First-principles data

Task: estimate the r2SCAN result for ordered Mg0.5Zn0.5Cu (Fm-3m).
Answer: plasma frequency 8.99 eV, rms Fermi velocity 12.8 ×10⁵ m/s and resistivity times mean free path 7.82 ×10⁻¹⁶ Ω m²

Task: estimate the r2SCAN result for Pr3Cu4Sn4 (Immm).
Answer: elastic constant (C11) 154 GPa, elastic constant (C12) 60.2 GPa, elastic constant (C13) 46.8 GPa, elastic constant (C22) 138 GPa, elastic constant (C23) 35.8 GPa and elastic constant (C33) 159 GPa

Q: What does r²SCAN shifted to the HSE06 gap give for K2TcBr2F4 (C2/m)?
A: The onset of direct absorption at 1 per μm is 4.07 eV, the calculated onset above band gap is 0.36 eV, the onset of direct absorption at 10 per μm is 4.14 eV, the direct absorption at 589 nm is 0.00 per μm and the efficiency of an ideal solar cell 0.5 μm thick by direct absorption is 0.1 %.

Q: What does r2SCAN give for HfPd8 (I4/mmm)?
A: The nearest neighbours (Hf–Pd) is 2.78 Å and the nearest neighbours (Pd–Pd) is 2.78 Å.

Task: estimate the r2SCAN result for YRhIrGe2 (I-4m2).
Answer: energy of formation -0.90 eV/atom

Q: What does r²SCAN+rVV10 give for TbTe3 (terbium tritelluride) (Cmcm)?
A: The states at the Fermi level is 0.20 per eV per atom.

Q: What does r²SCAN+U give for Rb2HgNpCl6 (R3)?
A: The other spins edge below the valence band top is 0.05 eV and the other spins edge above the conduction band bottom is 0.65 eV.

Q: What does r²SCAN+rVV10 give for HgOsO4 (C2/c)?
A: The states at the Fermi level is 0.39 per eV per atom.